{"compound": "ordered Ga₀.₅Al₀.₅N", "space_group": "Cm, No. 8", "system": "In dopant on an Al site (site 1 of 3), substitution level 1/9", "method": "LAK", "calculated maximum gap around the Fermi energy [eV]": 3.490, "calculated energy of the lowest unoccupied state relative to the highest occupied state [eV]": 3.490}
{"compound": "ordered CdSe₀.₅Te₀.₅", "space_group": "P3m1, No. 156", "system": "Sb dopant on a Se site (site 3 of 3), substitution level 1/9", "method": "DFT (r2SCAN)", "unit cell dimension a [angstrom]": 4.506, "lattice parameter c [angstrom]": 22.02, "mean distance between the dopant and its 4 nearest neighbours [angstrom]": 2.767, "atomic volume change ΔΩ/Ω_0 [%]": 0.883}
{"compound": "WTiMo₂Te₈", "space_group": "P3m1, No. 156", "system": "neutral missing Te atom (site 8 of 8), 36-atom host supercell, chemical potentials taken from the elemental phases", "method": "vdW-DF-C09", "remark": "doubtful: it includes the strain energy of another functional's geometry", "formation enthalpy [eV]": 2.7}
{"compound": "ordered Mg₀.₂₅Zn₀.₇₅O", "space_group": "Amm2, No. 38", "method": "DFT (PBEsol)", "V/N [Å^3/atom]": 12}